According to hybrid DFT (HSE06), SnSi<sub>3</sub>Se<sub>8</sub> (C2) has a shear modulus (Hill average) of 13.39 GPa, a Young's modulus (Hill average) of 32.69 GPa, a Poisson's ratio (Hill average) of 0.220, a longitudinal speed of sound in a polycrystal of 3.027 km/s, a transverse speed of sound in a polycrystal of 1.813 km/s and an elastic Debye temperature of 195.9 K.
According to hybrid DFT (HSE06), LaLu<sub>3</sub>O<sub>6</sub> (Cm) has a shear modulus (Hill average) of 54.40 GPa, a Young's modulus (Hill average) of 144.2 GPa, an energy of mixing from Lu2O3 and La2O3 in the P-3m1 structure of 19.11 meV/atom, a Poisson's ratio (Hill average) of 0.326, a longitudinal speed of sound in a polycrystal of 4.810 km/s and a transverse speed of sound in a polycrystal of 2.447 km/s.
At the EAM (force field) level, Co<sub>2</sub>PdNi (P-6m2) shows a shear modulus (Hill average) of 54.71 GPa, a Young's modulus (Hill average) of 147.6 GPa, an elastic constant C11 of 247.1 GPa, an elastic constant C12 of 145.0 GPa, an elastic constant C13 of 105.9 GPa and an elastic constant C33 of 261.0 GPa.
At the PET-OMat-S (machine-learned potential) level, FeIr<sub>2</sub>Rh (I-4m2) shows a shear modulus (Hill average) of 179.4 GPa, a Young's modulus (Hill average) of 419.4 GPa, an elastic constant C11 of 364.4 GPa, an elastic constant C12 of 133.9 GPa, an elastic constant C13 of 125.0 GPa and an elastic constant C33 of 403.2 GPa.
According to PET-OMat-S (machine-learned potential), YRhCd<sub>4</sub> (F-43m) has a shear modulus (Hill average) of 37.54 GPa, a Young's modulus (Hill average) of 97.77 GPa, an elastic constant C11 of 126.9 GPa, an elastic constant C12 of 60.19 GPa, an elastic constant C44 of 40.61 GPa and a highest zone-centre vibration of the computed cell of 250.8 cm⁻¹.
At the EAM (force field) level, Co3PtNi3 (P63/m) shows a shear modulus (Hill average) of 67.02 GPa, a Young's modulus (Hill average) of 180.2 GPa, an elastic constant C11 of 284.5 GPa, an elastic constant C12 of 164.8 GPa, an elastic constant C13 of 126.5 GPa and an elastic constant C33 of 327.1 GPa.
According to PET-OMat-S (machine-learned potential), Nb<sub>2</sub>Ru<sub>3</sub>Al (P4/mmm) has a shear modulus (Hill average) of 79.59 GPa, a Young's modulus (Hill average) of 213.0 GPa, an elastic constant C11 of 298.5 GPa, an elastic constant C12 of 187.0 GPa, an elastic constant C13 of 170.3 GPa and an elastic constant C33 of 324.4 GPa.
According to DFT (PBEsol), Cs<sub>2</sub>NiCl<sub>5</sub> (I4mm) has a shear modulus (Hill average) of 6.06 GPa, a Young's modulus (Hill average) of 15.54 GPa, an elastic constant C11 of 17.99 GPa, an elastic constant C12 of 7.05 GPa, an elastic constant C13 of 9.59 GPa and an elastic constant C33 of 19.31 GPa.
At the PET-OMat-S (machine-learned potential) level, Y<sub>2</sub>ScIn<sub>3</sub>Se<sub>6</sub> (C2/m) shows a shear modulus (Hill average) of 21.35 GPa, a Young's modulus (Hill average) of 54.03 GPa, a Poisson's ratio (Hill average) of 0.265, a longitudinal speed of sound in a polycrystal of 3.596 km/s, a transverse speed of sound in a polycrystal of 2.033 km/s and an elastic Debye temperature of 222.0 K.
At the DFT (r2SCAN) level, V4O2HF7 (P1) shows a shear modulus (Hill average) of 43.72 GPa, a Young's modulus (Hill average) of 111.6 GPa, a largest spin moment on one atom of 1.640 μB, a Poisson's ratio (Hill average) of 0.276, a longitudinal speed of sound in a polycrystal of 6.089 km/s and a transverse speed of sound in a polycrystal of 3.385 km/s.
According to PET-OMAD-S (machine-learned potential), BaSrPdAg (F-43m) has a shear modulus (Hill average) of 14.71 GPa, a Young's modulus (Hill average) of 38.72 GPa, an elastic constant C11 of 57.53 GPa, an elastic constant C12 of 23.89 GPa, an elastic constant C44 of 13.45 GPa and a Poisson's ratio (Hill average) of 0.316.
According to PET-MAD-S 1.6 (machine-learned potential), Cs6Sn2Bi5Sb (P1) has a shear modulus (Hill average) of 8.16 GPa, a Young's modulus (Hill average) of 20.57 GPa, a highest zone-centre vibration of the computed cell of 136.1 cm⁻¹, an energy of mixing from Cs3SnSb3 and Cs3SnBi3 in the Cm structure of 1.985 meV/atom, a Poisson's ratio (Hill average) of 0.261 and a longitudinal speed of sound in a polycrystal of 2.152 km/s.